DFT results

According to r²SCAN shifted to the HSE06 gap, K₂Rh₃S₄ (Fmmm) has a calculated onset energy in excess of the band gap E_g of 0.59 eV, a lowest photon energy with direct absorption coefficient α_dir ≥ 10 μm⁻¹ of 2.39 eV, a direct contribution to the absorption coefficient at 589 nm of 4.3 per μm and an ideal PCE at 0.5 μm absorber thickness (direct transitions only) of 15.8 %. At the DFT-r2SCAN level, Sc2Zn5Sn (Cmcm) shows an imaginary dielectric function ε_2 (interband only) at 3 eV of 15 and an imaginary dielectric function ε_2 (interband only) at 5 eV of 9.8. According to r²SCAN+rVV10, C12H12N4 (P21/c) has a C 2p PDOS per atom integrated over occupied states of 2.7, an occupied C 2p band center relative to the valence band maximum of -5.02 eV, a H 1s PDOS per atom integrated over occupied states of 0.7, an occupied H 1s band center relative to the valence band maximum of -4.98 eV, a N 2p PDOS per atom integrated over occupied states of 3.3 and an occupied N 2p band center relative to the valence band maximum of -3.69 eV. At the DFT-r2SCAN level, Ag₂MgO₄ (I4₁/a) shows an avg. Bader charge (Ag) of 1.12 e, an avg. Bader charge (Mg) of 1.78 e and an avg. Bader charge (O) of -1.01 e. According to DFT-r2SCAN, Sr₃Cu₄Si₄ (Immm) has an enthalpy of formation of -0.4 eV per atom. At the DFT-r2SCAN level, CoRhIr6 (P4/mmm) shows a largest on-site spin moment (sphere-integrated) of 2.04 μB. At the DFT-r2SCAN level, Ba₈Ag₂AuN (P2/m) shows a magnetization M of 0.0 μB/atom. According to DFT-r2SCAN, iridium (Ir) (R3̄m) has an unscreened intraband plasma energy of 9.43 eV, a minimum unscreened ħω_p over polarizations of 7.57 eV, a lowest plasmon energy ħω_pl of 13.56 eV, a LSPR quality factor −ε′/ε″ (λ = 633 nm) of 0.41, a solar absorptance of an opaque sample of 24 % and a luminous transmittance T_lum for a 10 nm thin film of 10 %.